Computed values

* Cu2P (P4/nmm, tetragonal): DFT-r2SCAN computed band-gap energy 0.00 eV
* ordered Sc2Hf0.5Ti0.5O5 (Amm2, orthorhombic): DFT-r2SCAN computed band-gap energy 3.65 eV
* ZnCaAsH(11-20) (R-3m, rhombohedral), 4.1 Å thick layer: DFT-r2SCAN computed band-gap energy 2.18 eV
* SrPtGa (P-6m2), (11-20) surface, 10.8 Å film: DFT-HSE06 computed band-gap energy 0.00 eV